{"compound": "strontium hexafluorotitanate", "space_group": "R3̄m, no. 166", "system": "(112̄0) surface, film thickness 3.6 Å", "method": "HSE06", "theoretical electronic band gap [eV]": 7.00}
{"compound": "CuBS2", "space_group": "I-42d", "system": "Te substituting for B, 1 in 8", "method": "r2SCAN+rVV10", "energy of substitution [eV]": 4.20}
{"compound": "LaGaOSe2", "space_group": "Pca21", "system": "Ge substituting for Ga, 1 in 8", "method": "r2SCAN", "cell parameter a [Å]": 5.980, "cell length b [Å]": 12.40, "length of lattice vector c [Å]": 5.961, "average bond length at the dopant site (4 nearest neighbors) [Å]": 2.517, "ΔV_atom/V_atom [%]": 0.220}
{"compound": "Au2Cu", "space_group": "I4/mmm", "method": "HSE06", "theoretical electronic band gap [eV]": 0.00}
{"compound": "MgCdSSe", "space_group": "Pm, no. 6", "system": "(010) surface, film thickness 10.4 Å", "method": "HSE06", "IP [eV]": 6.66}
{"compound": "Ge₃Bi₂S₆", "space_group": "Cm, no. 8", "system": "substitutional As impurity at the S site (site 3 of 6), 1 of 18 replaced", "method": "LDA", "DOS within ~0.4 eV of EF [states/eV per atom]": 0.178}
{"compound": "PbB2Se4", "space_group": "I422", "system": "(100) surface, 3.7 Å film", "method": "LDA", "remark": "doubtful: it includes the strain energy of another functional's geometry", "surface energy per unit area [J m-2]": 0.41}
{"compound": "Hf6FeNi", "space_group": "I4/mmm", "system": "(100) surface, 8.9 Å film", "method": "HSE06", "vacuum work function [eV]": 3.82}
{"compound": "In₂GaTeSe₂", "space_group": "Cm, no. 8", "method": "HISS", "theoretical minimum direct band gap [eV]": 1.530}
{"compound": "wurtzite magnesium selenide", "system": "substitutional I impurity at the Se site, 1 of 36 replaced", "expt.": "undoped MgSe (zincblende, F-43m): band gap = 4.0 eV", "method": "HSE06", "theoretical largest eigenvalue gap in the neighborhood of the Fermi level [eV]": 3.492, "theoretical energy gap between occupied and unoccupied states [eV]": 0.000}
{"compound": "Sr₃Ca₄Zn", "space_group": "P4/mmm, no. 123", "system": "(110) surface, film thickness 11.0 Å", "method": "PBEsol", "surface energy per unit area [J m-2]": 0.47}
{"compound": "cubic potassium bismuthide", "system": "substitutional Si impurity at the Bi site, 1 of 8 replaced", "method": "r2SCAN", "remark": "doubtful", "largest local spin magnetic moment μ_spin [μB]": 0.604}
{"compound": "Ta₄CoAl", "space_group": "P4/mcc, no. 124", "system": "neutral Co on the Al site, 24-atom cell, μi = μi(pure element)", "method": "r2SCAN+rVV10", "formation enthalpy [eV]": 0.48}
{"compound": "Li₂HgBr₄", "space_group": "P4̄2m, no. 111", "method": "TPSSh", "theoretical largest eigenvalue gap in the neighborhood of the Fermi level [eV]": 3.122, "theoretical energy gap between occupied and unoccupied states [eV]": 3.122}
{"compound": "BaSrCuGe", "space_group": "R3m, no. 160", "system": "(112̄0) surface, film thickness 10.8 Å", "method": "optB88-vdW", "vacuum work function [eV]": 2.85}
{"compound": "ZrTa₂Pt₂Se₁₀", "space_group": "P3m1, no. 156", "system": "neutral Cu interstitial, 45-site supercell", "method": "r2SCAN+D3(BJ)", "DOS within ~0.4 eV of EF [states/eV per atom]": 0.217}
{"compound": "GaFe₃N₄", "space_group": "P4̄3m, no. 215", "method": "PBEsol+SOC", "DOS within ~0.4 eV of EF [states/eV per atom]": 0.676}
{"compound": "Al8As7Sb", "space_group": "Cm", "system": "neutral As vacancy (site 1 of 7), 48-atom cell", "method": "r2SCAN", "average displacement of first-nearest-neighbor atoms away from the defect site [Å]": -0.188, "largest displacement magnitude among host-lattice atoms [Å]": 0.750}
{"compound": "infinite-layer SrCuO2", "space_group": "P4/mmm", "method": "mBEEF", "DOS within ~0.4 eV of EF [states/eV per atom]": 0.179}
{"compound": "rock-salt indium monoselenide", "system": "substitutional vanadium impurity at the In site, 25% V substitution", "method": "HSE06", "DOS within ~0.4 eV of EF [states/eV per atom]": 0.323, "spin polarization P close to the Fermi level [%]": -1.19, "net spin magnetic moment per cell [μB]": 2.951, "largest local spin magnetic moment μ_spin [μB]": 2.809}
{"compound": "BaPd6Sb4", "space_group": "P-6m2", "system": "neutral Sb vacancy (6-fold site), 33-atom cell", "method": "r2SCAN", "average displacement of first-nearest-neighbor atoms away from the defect site [Å]": 0.198, "largest displacement magnitude among host-lattice atoms [Å]": 0.308}
{"compound": "Fe₃PtNi₄", "space_group": "I4/mmm, no. 139", "system": "neutral vacant Ni site, 32-atom cell, μi = μi(pure element)", "method": "MACE-MPA-0 (machine-learned potential)", "formation enthalpy [eV]": 1.70}
{"compound": "KAgSe", "space_group": "P4/nmm, no. 129", "method": "r2SCAN", "theoretical largest eigenvalue gap in the neighborhood of the Fermi level [eV]": 0.940, "theoretical energy gap between occupied and unoccupied states [eV]": 0.940}
{"compound": "In₂NP", "space_group": "P3m1, no. 156", "system": "substitutional C impurity at the P site (site 1 of 2), 1 of 8 replaced", "method": "PBEsol", "remark": "doubtful", "energy of substitution [eV]": 2.30}